Computed values

## V3W3Ge2 [R32], (10-10) surface, 7.9 Å film
PBEsol results
surface energy: 2.88 J/m2

## Ga₅NP₄ [Imm2], (1 0 0) face, 7.4 Å thick
r²SCAN results
surface energy: 0.83 J/m2